First-principles data

According to r2SCAN meta-GGA, a slab cut parallel to the (11-20) plane of ZnKP (about 10 Å thick (on the ordered crystal's own axes), with Rb for the outermost K) has an ionisation energy of 3.38 eV. At the DFT (PBEsol) level, the (010) facet of monoclinic InCdAgSe3 (Cm, monoclinic) (4.3 Å film) shows an ionisation energy of 5.41 eV.